First-principles data

## bare Mo(110) versus amorphous SiO2 with 4.1 OH per nm², initial uptake of bis(cyclopentadienyl)dihydridomolybdenum after the inhibitor acetylacetone (enol) (100 Pa; a layer with a one-molecule gap in each cell wherever it stays), precursor at 10 Pa
transition-state theory on r²SCAN+rVV10 (no better than guessing on published processes) results
remark: this method missed its lab check on sticking probabilities; first steps on ideal surfaces, not a film's selectivity; one patch of a glass that a learned potential made; the slab has a lower form; this approach missed its lab check on selectivity; uptake on Mo(110) may be too high; uptake on SiO2 may be too high
orders of magnitude by which uptake on Mo(110) is faster than on SiO₂ at 350 °C: -5.7